First-principles data

DFT (r2SCAN) run on non-crystalline InGaZnO4, O atom (bonded to 2 In and 1 Zn; to 2 In and 2 Zn without the defect; 2.62 Å from the defect) at an O vacancy (charge +2; the missing O was bonded to 3 In and 1 Zn; nearest metals Zn at 1.7 Å, In at 2.2 Å, In at 2.3 Å, Ga at 3.1 Å and Ga at 3.3 Å) (remark: such values missed their lab check; a learned potential made the glass; includes a lasting rearrangement of the glass; the sign means little, as η is near 1) finished: quadrupole coupling C_Q of ¹⁷O = -4.32 MHz, field-gradient asymmetry η = 0.99